Computed values

We ran transition-state theory on ωB97M-V//r2SCAN+rVV10 with a CCSD(T) cluster correction on the reaction Si3H8(g) + H* → SiH3* + Si2H6(g) (exchange with a surface group; the molecule's Si atom gives one of its own H atoms to the leaving group, and takes the surface's) at a surface Si atom on hydrogen-covered silicon (001) 2×1 surface (lateral cell area of 2.36 nm²) (remark: not checked against measurements) and found that its log10 of the rate constant of crossing the barrier in s⁻¹ (from the adsorbed state, 800 °C) is 3.3 and its log10 of the rate constant of crossing the barrier in s⁻¹ (from the adsorbed state, 1000 °C) is 4.8.